orthorhombic Al2Mn (space group Pnma) / DFT-r2SCAN / mean atomic volume 14.2 Å^3/atom
tetragonal Sn2Rh2Sr (space group I4/mmm) / DFT-r2SCAN / color coordinate L* 73 / a* 3 / colour coordinate b* 0.00 / colour coordinate C* (CIELAB) 3
triclinic C20H14N2 (space group P-1) / r2SCAN+rVV10 / second-order elastic constant C24 9.9 GPa / second-order elastic constant C25 10.5 GPa / second-order elastic constant C26 15.2 GPa / second-order elastic constant C34 -0.3 GPa / second-order elastic constant C35 -1.2 GPa / second-order elastic constant C36 0.4 GPa
NiRhIr (space group I4mm) / DFT-r2SCAN / formation energy per atom 0.04 eV per atom
Zn2Sn3O8 (space group C2/m) / DFT-r2SCAN / average Bader volume of Zn 10.5 Å3 / average Bader volume of Sn 10.0 Å3 / average Bader volume of O 13.7 Å3
monoclinic C4H2O4Pb (space group P21/c) / r2SCAN+rVV10 / electron occupation of the 6s subshell per lead atom 1.9 / lead 6s band centre (filled states only, valence band top at zero) -5.02 eV / electron occupation of the 6p subshell per lead atom 0.9 / lead 6p band centre (filled states only, valence band top at zero) -3.49 eV / electron occupation of the 1s subshell per hydrogen atom 0.7 / hydrogen 1s band centre (filled states only, valence band top at zero) -5.50 eV
Ca3YAu4 (space group Im-3m) / DFT-r2SCAN / Ca-3d N(EF) per eV per Ca atom 0.51 / Y-4d N(EF) per eV per Y atom 1.15 / Au-5d N(EF) per eV per Au atom 0.065
Sr4GeTe5 (space group I4) / DFT-HSE06 / calculated band gap 2.52 eV